{"compound": "PdSeO₄", "space_group": "C2/c, no. 15", "system": "under +2.4% shear between [100] and [010]", "method": "PBEsol", "calculated band gap [eV]": 1.3}
{"compound": "InSe (indium selenide)", "system": "sheet", "method": "HSE06@PBE", "calculated band gap [eV]": 2.1}
{"compound": "TiSnS₄ (titanium tin sulfide)", "space_group": "P-3m1, no. 164", "method": "HSE06", "calculated band gap [eV]": 1.0}
{"compound": "Ta₃VS₁₀ (tantalum vanadium sulfide)", "space_group": "Pmm2, no. 25", "system": "at a pressure of 2 GPa", "method": "optB88-vdW", "calculated band gap [eV]": 0.0}
{"compound": "zinc-blende GaP", "space_group": "F-43m, no. 216", "method": "WC", "calculated band gap [eV]": 1.5, "experiment": "band gap 2.26 eV (cubic, 300 K)"}
{"compound": "ScB₅N₆", "space_group": "P-62m, no. 189", "method": "r2SCAN+D3(BJ)", "calculated band gap [eV]": 2.8}
{"compound": "AlBN2", "space_group": "P-4m2", "system": "+2% biaxial strain in the (110) plane", "method": "GW (G₀W₀@PBE)", "calculated band gap [eV]": 4.4}
{"compound": "TaSiGeC", "space_group": "R3m, no. 160", "method": "PW91", "calculated band gap [eV]": 0.0}